DFT results

Within DFT-HSE06, a S substitutional on N next to a vacant Ga site in gallium nitride (charge -1, spin 1/2, about C1 symmetry, nucleus: N with 3 Ga at 1.93 to 1.94 Å, with the most spin) is found to have an a_iso(¹⁴N) of 38.3 MHz, a ¹⁴N anisotropic hyperfine constant b (A∥ = a + 2b) of 39.1 MHz, a CQ(¹⁴N) of 4.19 MHz, an asymmetry of the EFG tensor of 0.06, an integrated spin magnetization in the atom's Voronoi volume of 0.857 electrons and a PAW-sphere s spin population of the atom of 0.024 electrons.
Within PBEsol on HSE06 geometries, a Ge substitutional on Al next to a Si substitutional on Al in aluminum nitride (charge -1, spin 1/2, about Cs symmetry, nucleus: N with 1 Si at 1.68 Å and 2 Al at 1.84 Å, 2.62 Å from the atom with the most spin) (remark: this charge is never the stable one) is found to have an a_iso(¹⁴N) of 29.5 MHz, a ¹⁴N anisotropic hyperfine constant b (A∥ = a + 2b) of 3.43 MHz, a CQ(¹⁴N) of 0.84 MHz and an integrated spin magnetization in the atom's Voronoi volume of 0.084 electrons.
Within DD-PBE0 on HSE06 geometries, a Mg substitutional on B next to a Si substitutional on B in hexagonal boron nitride (at the measured lattice, charge +1, spin 1/2, about C1 symmetry, nucleus: N with 1 B at 1.39 Å, 1 Si at 1.63 Å and 1 Mg at 1.97 Å, 2.6 Å from the atom with the most spin) is found to have an a_iso(¹⁴N) of 25.3 MHz, a ¹⁴N anisotropic hyperfine constant b (A∥ = a + 2b) of 5.66 MHz, a CQ(¹⁴N) of -1.29 MHz and an integrated spin magnetization in the atom's Voronoi volume of 0.107 electrons.
A Hf substitutional on Si next to a Mg substitutional on Si in beta-silicon nitride [P63/m] (charge -1, spin 1/2, about Cs symmetry, nucleus: N with 3 Si at 1.72 to 1.74 Å, 2.73 Å from the atom with the most spin, mean of 2 alike) was studied in PBEsol on HSE06 geometries, where its a_iso(¹⁴N) equals 1.06 MHz, its ¹⁴N anisotropic hyperfine constant b (A∥ = a + 2b) equals 1.39 MHz, its CQ(¹⁴N) equals -2.11 MHz and its integrated spin magnetization in the atom's Voronoi volume equals 0.023 electrons.
A F substitutional on O next to an O-on-N antisite in disilicon dinitride oxide [Cmc21] (charge +1, spin 1/2, about C1 symmetry, nucleus: N with 3 Si at 1.70 to 1.74 Å, 3.16 Å from the atom with the most spin) was studied in DFT-HSE06 (remark: this charge is never the stable one), where its a_iso(¹⁴N) equals 2.02 MHz, its ¹⁴N anisotropic hyperfine constant b (A∥ = a + 2b) equals 0.41 MHz, its CQ(¹⁴N) equals -2.42 MHz, its asymmetry of the EFG tensor equals 0.07, its integrated spin magnetization in the atom's Voronoi volume equals 0.011 electrons and its PAW-sphere s spin population of the atom equals 0.001 electrons.